[harmonic transition-state theory on optB88-vdW//rev-vdW-DF2] C2H6* dissociation to C2H5* + H* at the (100) surface of rhodium (remark: the same calculation in rev-vdW-DF2 missed its lab check on barriers): log10 of the forward rate constant in s⁻¹ at 200 °C = 7.5, log10 of the forward rate constant in s⁻¹ at 300 °C = 8.3, log10 of the forward rate constant in s⁻¹ at 400 °C = 8.8, log₁₀(k_−1/s⁻¹), reverse step, per site with θ = 1 for each reacting adsorbate, T = 300 °C = 8.3, log10 of the reactive sticking coefficient at 300 °C = -2.8
[harmonic transition-state theory on rev-vdW-DF2] elementary step Ir(CH2CHCH2)3* + O* ⟶ Ir(CH2CHCH2)2(CH2CCH2)* + OH* on O-precovered Ir(111) at 7.4 O per nm², slab area 1.61 × 10⁻¹⁴ cm² per cell (remark: this method missed its lab check on clean surfaces' barriers; the barrier may be too low, as DFT didn't follow the whole path; may be too fast, as any rise to the separated fragments isn't counted): log₁₀(k_1/s⁻¹), forward step, per site with θ = 1 for each adsorbed reactant, T = 200 °C = 8.0, log₁₀(k_1/s⁻¹), forward step, per site with θ = 1 for each adsorbed reactant, T = 300 °C = 8.8, log₁₀(k_1/s⁻¹), forward step, per site with θ = 1 for each adsorbed reactant, T = 400 °C = 9.3
[harmonic transition-state theory on optB88-vdW//rev-vdW-DF2] the reaction NH3* → NH2* + H* on Ru(0001) precovered with 6.9 CH3 per nm², 1.02 nm² cell (remark: the same calculation in rev-vdW-DF2 missed its lab check on clean surfaces' barriers): log10 of the forward rate constant in s⁻¹ at 200 °C = 2.9, log10 of the forward rate constant in s⁻¹ at 300 °C = 4.7, log10 of the forward rate constant in s⁻¹ at 400 °C = 6.1, log₁₀(k_−1/s⁻¹), reverse step, per site with θ = 1 for each reacting adsorbate, T = 300 °C = 6.6, log₁₀ of the reaction probability per gas-surface collision at 300 °C, without blocking by the layer = -4.4